{"compound": "gaseous ZnEt2(NH3)", "system": "name: amminediethylzinc", "method": "ωB97M-V//ωB97X-D3(BJ)", "remark": "more diffuse functions might bind the anion more; the ion is at best metastable", "Zn 4s share of the extra electron's orbital in the fragmented anion [%]": 27, "C 2p share of the extra electron's orbital in the fragmented anion [%]": 12, "C 2s share of the extra electron's orbital in the fragmented anion [%]": 7, "share of the extra electron's orbital in the fragmented anion that lies outside the free atoms' occupied shells [%]": 51, "root-mean-square radius of the extra electron's orbital in the fragmented anion [Å]": 3.0}